DFT results

Q: What does LAK on r2SCAN geometries give for an O atom (bonded to 2 In and 1 Ga; 1.56 Å from the defect) at interstitial H (charge -1; as a hydroxyl; nearest metals Ga at 2.7 Å, Ga at 2.7 Å, In at 2.8 Å, In at 2.8 Å and Ga at 3.2 Å) in amorphous In-Ga mixed oxide with a molar In-to-Ga ratio of 3:1 (remark: such values missed their lab check; a learned potential made the glass; metals trap two of the electrons, and in HSE06 such forms are almost never as stable as charge +1; includes a lasting rearrangement of the glass)?
A: The ¹⁷O quadrupole coupling constant (C_Q) is 4.46 MHz.

Q: What does r2SCAN meta-GGA give for an O atom (bonded to 3 In; 3.76 Å from the defect) at an O vacancy holding one H (charge -1; as H on metal; the missing O was bonded to 1 In and 3 Ga; nearest metals Ga at 1.7 Å, Ga at 1.9 Å, Ga at 2.2 Å, In at 2.5 Å and Ga at 3.4 Å) in amorphous In-Ga mixed oxide with a molar In-to-Ga ratio of 1:2 (remark: such values missed their lab check; a learned potential made the glass; it may ionize in a larger cell; metals trap two of the electrons, and in HSE06 such forms are almost never as stable as charge +1)?
A: The ¹⁷O quadrupole coupling constant (C_Q) is 4.51 MHz and the asymmetry parameter of the nuclear quadrupole interaction is 0.78.

Task: estimate the HSE06 on r2SCAN geometries result for an O atom (bonded to 1 Ga and 3 Zn; 2.86 Å from the defect) at an O vacancy holding two H (charge 0; as two H on metals; the missing O was bonded to 1 Ga and 3 Zn; nearest metals Ga at 1.8 Å, Zn at 2.1 Å, Zn at 2.2 Å, Zn at 3.1 Å and Zn at 3.2 Å) in amorphous Ga-Zn mixed oxide with a molar Ga-to-Zn ratio of 1:2 (remark: such values missed their lab check; a learned potential made the glass; includes a lasting rearrangement of the glass).
Answer: ¹⁷O quadrupole coupling constant (C_Q) -3.04 MHz

Q: What does LAK on r2SCAN geometries give for an O atom (bonded to 1 In, 1 Ga and 1 Zn; 3.40 Å from the defect) at an O vacancy with one H 3.5 Å away (charge -1; as H on metal; the missing O was bonded to 3 In and 1 Zn; the metals nearest to the vacant site are Zn at 1.5 Å, Zn at 1.7 Å, Zn at 1.8 Å, Zn at 2.4 Å and Zn at 3.2 Å) in InGaZnO₄ in the amorphous phase (remark: such values missed their lab check; a learned potential made the glass; metals trap two of the electrons, and in HSE06 such forms are almost never as stable as charge +1; includes a lasting rearrangement of the glass)?
A: The ¹⁷O quadrupole coupling constant (C_Q) is 4.28 MHz.

Q: What does HSE06 on r2SCAN geometries give for an O atom (bonded to 4 In; 3.52 Å from the defect) at an O vacancy holding one H (charge -1; as H on metal; the missing O was bonded to 3 In; nearest metals In at 1.7 Å, In at 1.9 Å, In at 2.3 Å, Zn at 3.0 Å and In at 3.8 Å) in amorphous In-Zn mixed oxide with a molar In-to-Zn ratio of 5:1 (remark: such values missed their lab check; a learned potential made the glass; it may ionize in a larger cell; metals trap two of the electrons, and in HSE06 such forms are almost never as stable as charge +1)?
A: The ¹⁷O quadrupole coupling constant (C_Q) is -2.11 MHz.

Q: What does r2SCAN meta-GGA give for an O atom (bonded to 4 In; 2.83 Å from the defect) at an O vacancy holding two H (charge +2; as one H on metal and a hydroxyl; the missing O was bonded to 4 In; nearest metals In at 2.0 Å, In at 2.3 Å, In at 2.4 Å, In at 2.9 Å and In at 4.0 Å) in In₂O₃ in the amorphous phase (remark: such values missed their lab check; a learned potential made the glass)?
A: The ¹⁷O quadrupole coupling constant (C_Q) is -2.23 MHz and the asymmetry parameter of the nuclear quadrupole interaction is 0.30.

Q: What does LAK on r2SCAN geometries give for an O atom (bonded to 2 Ga and 1 Zn; 3.19 Å from the defect) at an O vacancy with one H 2.2 Å away (charge -1; as H on metal; the missing O was bonded to 1 Ga and 3 Zn; the metals nearest to the vacant site are Zn at 1.5 Å, Zn at 1.9 Å, Zn at 2.1 Å, Ga at 2.3 Å and Ga at 3.4 Å) in amorphous Ga-Zn mixed oxide with a molar Ga-to-Zn ratio of 1:1 (remark: such values missed their lab check; a learned potential made the glass; the structure isn't a minimum in HSE06; metals trap two of the electrons)?
A: The ¹⁷O quadrupole coupling constant (C_Q) is 4.82 MHz.

Q: What does HSE06 on r2SCAN geometries give for an O atom (bonded to 2 In and 2 Zn; 3.18 Å from the defect) at an O vacancy holding one H (charge -1; as H on metal; the missing O was bonded to 1 In and 2 Zn; nearest metals Zn at 1.7 Å, In at 1.9 Å, Zn at 2.0 Å, Zn at 3.1 Å and Zn at 3.4 Å) in amorphous In-Zn mixed oxide with a molar In-to-Zn ratio of 1:1 (remark: such values missed their lab check; a learned potential made the glass; it may ionize in a larger cell; metals trap two of the electrons, and in HSE06 such forms are almost never as stable as charge +1)?
A: The ¹⁷O quadrupole coupling constant (C_Q) is 2.78 MHz.

Task: estimate the HSE06 on r2SCAN geometries result for an O atom (bonded to 3 In and 1 Zn; 3.28 Å from the defect) at interstitial H (charge +1; as a hydroxyl; nearest metals Zn at 2.4 Å, In at 2.6 Å, In at 2.8 Å, In at 2.9 Å and In at 3.0 Å) in amorphous In-Zn mixed oxide with a molar In-to-Zn ratio of 2:1 (remark: such values missed their lab check; a learned potential made the glass; the structure isn't a minimum in HSE06).
Answer: ¹⁷O quadrupole coupling constant (C_Q) 3.49 MHz

Q: What does r2SCAN with semicore states give for an O atom (bonded to 1 In and 2 Ga at 1.86 to 2.26 Å) in amorphous In-Ga mixed oxide with a molar In-to-Ga ratio of 2:1 (defect-free, quenched sample 7) (remark: such values missed their lab check; a learned potential made the glass)?
A: The ¹⁷O quadrupole coupling constant (C_Q) is -3.83 MHz.

Q: What does LAK on r2SCAN geometries give for an O atom (bonded to 2 In and 1 Ga at 1.82 to 2.14 Å) in amorphous phase of In-Ga-Zn-O with 3:2:1 cation stoichiometry (defect-free, quenched sample 4) (remark: such values missed their lab check; a learned potential made the glass)?
A: The ¹⁷O quadrupole coupling constant (C_Q) is 4.96 MHz.

Q: What does r2SCAN with semicore states give for an O atom (bonded to 2 In and 1 Zn at 1.91 to 2.14 Å) in amorphous In-Ga-Zn oxide (In:Ga:Zn = 10:1:1) (defect-free, quenched sample 6) (remark: such values missed their lab check; a learned potential made the glass)?
A: The ¹⁷O quadrupole coupling constant (C_Q) is -2.85 MHz.